## pristine Ru(0001), reaction SiMe2Cl2 → C2H5Cl2Si* + H* (by C-H scission; SiMe2Cl2 = dichlorodimethylsilane), 1.01 nm² of surface per supercell
r2SCAN+rVV10 results
d_TS(C–H) of the bond cleaved in the reaction: 1.40 Å
lower limit on the imaginary-mode wavenumber at the TS: 821 cm-1
zero-point correction to the activation energy measured from the separated reactants: -0.15 eV

## methylated amorphous SiO2 with 2.8 Si-CH3/nm² and 1.4 OH/nm² (model of SiOCH), reaction O-H* + Ru(C6H6)(chd) → O-Ru(chd)(C6H6·H)* (Ru(C6H6)(chd) = (benzene)(1,3-cyclohexadiene)ruthenium), A = 1.45 nm², P = 10 Pa
transition-state theory on ωB97M-V//r2SCAN+rVV10 results
remark: r2SCAN+rVV10 missed its lab check on sticking probabilities; a higher saddle may lie on the way; a lower path may exist; one patch of a glass that a learned potential made; the product can fall back, so it assumes a further step that takes 1 s; the slab may have a lower form; with estimated vibrations
log₁₀ of the net reaction rate per surface site (s⁻¹) at 150 °C, side reactions ignored: -17.2
log₁₀ of the net reaction rate per surface site (s⁻¹) at 250 °C, side reactions ignored: -16.9
log₁₀ of the net reaction rate per surface site (s⁻¹) at 350 °C, side reactions ignored: -16.7
log₁₀ of the net reaction rate per surface site (s⁻¹) at 450 °C, side reactions ignored: -16.5

## dissociative (e,2e) reaction of gas-phase Nb(SiH3)F4 leading to neutral Nb(SiH3)F3 and the F⁺ ion
PBE0-D3(BJ)//ωB97X-D3(BJ) results
remark: not checked against measurements
thermochemical threshold E_th(0 K): 22.54 eV

## interstitial F in amorphous InGaZnO4 of low density (4.75 g/cm³), mean over sites, Fermi level at the conduction band minimum, against ½F2
HSE06 (relaxed in HSE06) results
remark: a learned potential made the glass; not checked against measurements
defect formation energy, q = -1: -3.42 eV

## In-Zn-O in the amorphous phase (In:Zn at. ratio 1:1), Zn atom (bonded to 4 O at 1.90 to 2.09 Å), defect-free, melt-quenched sample 4
HSE06 on r2SCAN geometries results
remark: such values missed their lab check; a learned potential made the glass
QCC C_Q for Zn-67: -25.4 MHz

## C2H6 on θ-TaN(0001) with a full NH layer in place of the next N layer, undissociated, 1.12 molecules/nm²
vdW-DF2 results
remark: not checked against measurements; an idealized termination
adsorption energy, defined as E(adsorbate/surface) − E(surface) − E(free adsorbate): -0.23 eV

## pristine Cu(111), reaction [C4H4N]* + Hf(NMe2)4 → NMe2* + [C4H4N]Hf(NMe2)3* (Hf(NMe2)4 = tetrakis(dimethylamido)hafnium) at a full inhibitor layer of pyrrole (bound by pyrrole → C4H4N* + ½ H2; 4.0 per nm²), less one molecule per cell,, A = 1.48 nm², P = 10 Pa
transition-state theory on rev-vdW-DF2//r2SCAN+rVV10 results
remark: not checked against measurements; with estimated vibrations
log10 of the rate constant from the adsorbed state in s⁻¹ at 250 °C: 9.3

## gaseous IrMeCl2, name: dichloro(methyl)iridium
CCSD(T)//ωB97X-D3(BJ) results
remark: not checked against measurements; a ground state's spin is unsure
ionization energy (adiabatic): 9.37 eV

## gaseous TiCl3(NMe2), name: trichloro(dimethylamido)titanium
ωB97X-D3(BJ) results
q_Hirshfeld(Ti): 0.43 e
minimum Hirshfeld atomic charge q(Cl): -0.18 e
most positive chlorine Hirshfeld atomic charge: -0.15 e
Hirshfeld charge on the NMe2 ligand: 0.07 e

## defect complex of Hf_In and H near the interface of amorphous HfO2 on amorphous In2O3, d_int = 3.0 Å (in a-In2O3, from interface #1)
HSE06 results
remark: one site in one model; includes a wider rearrangement of the stack; not checked against measurements
binding energy with respect to atomic H (positive = exothermic binding), q = +3 → +3: 3.62 eV
E_b(H) at E_F = E_V of a-In2O3 (vs. free H atom, E_b > 0 means bound): 5.91 eV
binding energy of H relative to a free H atom (positive if bound), Fermi level at midgap of amorphous In2O3: 4.89 eV

## bare RuAl (110) substrate, surface Ru atom (bonded to H, 6 Al and 4 Ru, and to C of the adsorbate; 0.2 Å above the adsorbate-free surface's top heavy atom; one of 2 alike) beside reacted CoCp2 (split into C10H8Co (on Ru) and 2 × H (on Ru)), adsorbed at a surface density of 1.00 × 10¹⁴ per cm²
PBEsol ΔSCF on r2SCAN+rVV10 geometries results
remark: its lab check passed, but had no case like this; its calibration, in a metal, may not carry over; other products may be lower
Ru 3d5/2 binding energy (referenced to the Fermi level, calibrated to one measured line): 279.09 eV

## reaction Mo((CH3)3CNH)(NH)* + H* → Mo(NH)* + (CH3)3CNH2* on Mo/N-terminated β-Mo2N(001)
rev-vdW-DF2 results
remark: this method puts whole depositions too far uphill; the program warned about an electronic state
energy change of the surface reaction, each species adsorbed on its own: 1.27 eV

## corundum-type gallium(III) oxide, relaxation time approximation (RTA), T = 300 K
PBEsol (partly with r2SCAN force constants) + Boltzmann transport (3- and 4-phonon and isotope scattering) results
mean free path below which phonons carry 10% of the heat: 3.6 nm
mean free path below which phonons carry 50% of the heat: 66 nm
mean free path below which phonons carry 90% of the heat: 550 nm

## gaseous ZnMe(tBu), name: (tert-butyl)(methyl)zinc
B2GP-PLYP-D3(BJ)//ωB97X-D3(BJ) results
remark: not checked against measurements
ionization energy (adiabatic): 7.72 eV

## otherwise bare InP(001)-(2×4) with surface heterodimers, reaction H2(g) + CH3* → H* + CH4(g) (exchange with a surface group; the molecule's H atom bonds to the surface group's C atom, and the rest of the molecule stays on the surface) at a surface In atom, H* on an P next to the site, 2.77 nm² cell
HSE06-D3(BJ)//r2SCAN+rVV10 results
remark: not checked against measurements
adsorption energy before reaction, E(adsorbed) − E(separated): -0.08 eV
reaction energy from separated reactants to separated products: -0.49 eV
energy change from separated reactants to products still adsorbed on the surface: -0.65 eV
energy of desorption of the gaseous product: 0.16 eV

## gas-phase dissociative ionization e⁻ + CF3CF=CHF → CHF=CF + CF3⁺ + 2 e⁻, parent molecule: (Z)-1,2,3,3,3-pentafluoropropene
B2GP-PLYP-D3(BJ)//ωB97X-D3(BJ) results
remark: this method's mean absolute error is over its lab check's limit
thermochemical threshold E_th(0 K): 13.69 eV